Simulation summary

GaCdBi2 in Fm-3m
functional: AM05
remark: doubtful
density of electronic states g(E) within roughly 0.2 eV on either side of the Fermi level: 0.472 states/eV per atom
average electron speed at the Fermi level: 9.920 10⁵ m/s

Sr2TiOsO6 in Fm-3m
functional: DFT-r2SCAN
density of electronic states g(E) within roughly 0.2 eV on either side of the Fermi level: 0.516 states/eV per atom
Voigt–Reuss–Hill shear modulus: 98.55 GPa
VRH Young's modulus: 253.9 GPa
elastic stiffness constant C11: 363.1 GPa
elastic stiffness constant C12: 118.2 GPa
elastic stiffness constant C44: 85.20 GPa

WGaCl6 in F-43m
functional: DFT-HSE06
density of electronic states g(E) within roughly 0.2 eV on either side of the Fermi level: 0.899 states/eV per atom

CoIr3 in Pm-3m, (001) in-plane biaxial strain of +1.2%
functional: SCAN+rVV10
density of electronic states g(E) within roughly 0.2 eV on either side of the Fermi level: 1.258 states/eV per atom
average electron speed at the Fermi level: 4.340 10⁵ m/s
strain energy per atom: 8.376 meV per atom
average in-plane stress (tensile positive): 8.144 GPa

TaCr8 in I4/mmm, applied [100]–[001] shear of +3.38%
functional: DFT (LDA)
density of electronic states g(E) within roughly 0.2 eV on either side of the Fermi level: 0.643 states/eV per atom

MnPd2Al in P4/mmm
functional: DFT-PBEsol
remark: not the ground state
density of electronic states g(E) within roughly 0.2 eV on either side of the Fermi level: 0.476 states/eV per atom
average electron speed at the Fermi level: 3.638 10⁵ m/s
spin polarisation in the vicinity of the Fermi level: -57.12 %
largest atomic spin magnetic moment: 3.710 μ_B
experiment: MnPd2Al (phase not stated): ordered moment 4.4 μB (for Mn, disordered, neutron diffraction)

Au3CuInBi in P3m1
functional: TM
density of electronic states g(E) within roughly 0.2 eV on either side of the Fermi level: 0.389 states/eV per atom

Ta4O5 in I4/m
functional: SOGGA
density of electronic states g(E) within roughly 0.2 eV on either side of the Fermi level: 0.308 states/eV per atom

D022 TaPd3 in I4/mmm, +0.5% biaxial strain in the (110) plane
functional: DFT-r2SCAN
density of electronic states g(E) within roughly 0.2 eV on either side of the Fermi level: 0.342 states/eV per atom
average electron speed at the Fermi level: 5.537 10⁵ m/s
strain energy per atom: 1.011 meV per atom
average in-plane stress (tensile positive): 2.058 GPa

osmium diboride in Pmmn, constrained to the FeB2 lattice
functional: rSCAN
density of electronic states g(E) within roughly 0.2 eV on either side of the Fermi level: 0.238 states/eV per atom

VCrPt6 in P-6m2
functional: DFT (LDA)
density of electronic states g(E) within roughly 0.2 eV on either side of the Fermi level: 1.351 states/eV per atom
spin polarisation in the vicinity of the Fermi level: 19.40 %
largest atomic spin magnetic moment: 2.434 μ_B

Al2TaC2 in Immm, at 4.5 gigapascals
functional: HISS
density of electronic states g(E) within roughly 0.2 eV on either side of the Fermi level: 0.213 states/eV per atom

PdCu2In2 in R-3m
functional: HSE03
density of electronic states g(E) within roughly 0.2 eV on either side of the Fermi level: 0.239 states/eV per atom

Ni4BiSn2Sb in I4/mmm
functional: rev-vdW-DF2
density of electronic states g(E) within roughly 0.2 eV on either side of the Fermi level: 0.651 states/eV per atom

Ca2LiPt4Ge3 in P-4m2
functional: DFT-r2SCAN
density of electronic states g(E) within roughly 0.2 eV on either side of the Fermi level: 0.495 states/eV per atom
elastic stiffness constant C11: 131.0 GPa
elastic stiffness constant C12: 75.33 GPa
elastic stiffness constant C13: 103.0 GPa
elastic stiffness constant C33: 166.5 GPa
elastic stiffness constant C44: 39.60 GPa

TiNi7 in P-6m2
functional: DFT-HSE06
remark: doubtful
density of electronic states g(E) within roughly 0.2 eV on either side of the Fermi level: 0.362 states/eV per atom

Sn3S in Pmm2, (001) in-plane biaxial strain of +1%
functional: DFT-r2SCAN
remark: doubtful: the k-mesh, or the interpolation on it, may be too coarse
density of electronic states g(E) within roughly 0.2 eV on either side of the Fermi level: 0.341 states/eV per atom
average electron speed at the Fermi level: 8.293 10⁵ m/s

Au2AgIn2Sn in R3m, (0001) in-plane biaxial strain of -3.6%
functional: mTASK
density of electronic states g(E) within roughly 0.2 eV on either side of the Fermi level: 0.289 states/eV per atom

SrLi4P2 in Cmmm
functional: r2SCAN+D3(BJ)
density of electronic states g(E) within roughly 0.2 eV on either side of the Fermi level: 0.087 states/eV per atom

In4NSb3 in I222, at 2 gigapascals
functional: DFT-r2SCAN
remark: doubtful: it relaxed to a cell whose proportions differ from the given one's by over 8%
density of electronic states g(E) within roughly 0.2 eV on either side of the Fermi level: 0.391 states/eV per atom

HfMoN2 in P4/mmm
functional: LDA+SOC
density of electronic states g(E) within roughly 0.2 eV on either side of the Fermi level: 0.621 states/eV per atom

γ-zirconium monohydride in P4_2/mmc, (001) in-plane biaxial strain of -0.8%
functional: DFT-r2SCAN
density of electronic states g(E) within roughly 0.2 eV on either side of the Fermi level: 0.448 states/eV per atom
strain energy per atom: 1.165 meV per atom
average in-plane stress (tensile positive): -1.459 GPa

VPd2Au in Cmcm
functional: MS-B86bl
remark: not the ground state
density of electronic states g(E) within roughly 0.2 eV on either side of the Fermi level: 0.766 states/eV per atom
spin polarisation in the vicinity of the Fermi level: 64.66 %
largest atomic spin magnetic moment: 1.737 μ_B

1T-platinum ditelluride, (0001) in-plane biaxial strain of -1%
functional: DFT-HSE06
density of electronic states g(E) within roughly 0.2 eV on either side of the Fermi level: 0.294 states/eV per atom
average electron speed at the Fermi level: 5.383 10⁵ m/s
strain energy per atom: 2.785 meV per atom
average in-plane stress (tensile positive): -1.626 GPa

AgAl3 in P6_3/mmc
functional: OFR2
density of electronic states g(E) within roughly 0.2 eV on either side of the Fermi level: 0.447 states/eV per atom

ScCu2GeP in I4mm
functional: MS-B86bl
density of electronic states g(E) within roughly 0.2 eV on either side of the Fermi level: 0.471 states/eV per atom

Hf6WSi in Pm-3
functional: DFT-r2SCAN
density of electronic states g(E) within roughly 0.2 eV on either side of the Fermi level: 1.473 states/eV per atom

SrCu2O3 in Cmmm, +3% [001] uniaxial strain
functional: DFT-HSE06
density of electronic states g(E) within roughly 0.2 eV on either side of the Fermi level: 0.191 states/eV per atom

MoRh2 in I4/mmm
functional: DFT-r2SCAN
density of electronic states g(E) within roughly 0.2 eV on either side of the Fermi level: 0.747 states/eV per atom
average electron speed at the Fermi level: 5.614 10⁵ m/s
Voigt–Reuss–Hill shear modulus: 131.8 GPa
VRH Young's modulus: 340.2 GPa
elastic stiffness constant C11: 489.4 GPa
elastic stiffness constant C12: 122.9 GPa

V5W2 in R-3m
functional: DFT-PBEsol
density of electronic states g(E) within roughly 0.2 eV on either side of the Fermi level: 1.255 states/eV per atom

PuCoC2 in Amm2, (001) in-plane biaxial strain of +2.25%
functional: PBEsol+SOC
density of electronic states g(E) within roughly 0.2 eV on either side of the Fermi level: 1.454 states/eV per atom
largest atomic spin magnetic moment: 4.328 μ_B
largest single-atom μ_orb (magnitude): 2.538 μ_B

Mg3Pd4Ga2 in P-3m1
functional: DFT-r2SCAN
density of electronic states g(E) within roughly 0.2 eV on either side of the Fermi level: 0.341 states/eV per atom